Simulation summary

CrV₂Ge (101) (space group P4₂/mmc), outermost layer VCr, subsurface 2 Ge and, on the other side, outermost layer 2 V, subsurface VCr / r²SCAN / average surface energy of the two slab faces: 2.59 J/m2 / tensile surface stress averaged over both faces and all in-plane directions: 0.0 N/m
beta-lead(II) oxide, Tl_Pb defect / HSE06 / E(+/-) - E_VBM: 0.99 eV / E_CBM - E(+/-): 1.97 eV